We ran PBEsol on tetragonal Zn4CuSi (P4/mmm) and found that its atomic volume is 15.6 Å3/atom.

When ZrVAg (P4/nmm) (at 2.5 GPa) is calculated with PBEsol, the atomic volume is 16.9 Å3/atom.

We ran PBEsol on trigonal K2PbSnBi2 (P3m1) and found that its atomic volume is 38.3 Å3/atom.

When monoclinic Ga2AlN2Sb (Cm) is calculated with PBEsol, the atomic volume is 15.3 Å3/atom.

We ran HSE06 on hexagonal GaAg3 (P-6m2) and found that its atomic volume is 17.4 Å3/atom.

When rhombohedral CaAu4Sb2 (R-3m) is calculated with r2SCAN, the atomic volume is 22.7 Å3/atom.

When orthorhombic AgPd2Pt5 (Amm2) is calculated with r2SCAN, the atomic volume is 15.4 Å3/atom.

We ran SevenNet-0 (machine-learned potential) on rhombohedral ordered Mg0.25Cd0.75Se0.25Te0.75 (R3m) and found that its atomic volume is 34.0 Å3/atom.

We ran r2SCAN+SOC on rhombohedral Ag2TlBiCl6 (R3) and found that its atomic volume is 28.3 Å3/atom.

We ran MACE-MPA-0 (machine-learned potential) on tetragonal MgTiN2 (I4_1/amd) and found that its atomic volume is 9.9 Å3/atom.

We ran HSE06 on trigonal ordered Cs1.5Rb0.5NaSb (P3m1) and found that its atomic volume is 45.3 Å3/atom.

We ran LDA on hexagonal CuSnAs (P6_3mc) and found that its atomic volume is 21.2 Å3/atom.

When tetragonal ordered NbW0.5Mo0.5 (P4mm) is calculated with PET-MAD-S 1.6 (machine-learned potential), the atomic volume is 17.0 Å3/atom.

When SnHg3Se2Te2 (Fmm2) is calculated with HSE06, the atomic volume is 27.0 Å3/atom.

When GaAl3As2Sb2 (P3m1) is calculated with PBEsol+D3(BJ), the atomic volume is 25.6 Å3/atom.

When monoclinic MgCd5S6 (Cm) is calculated with PBEsol, the atomic volume is 24.3 Å3/atom.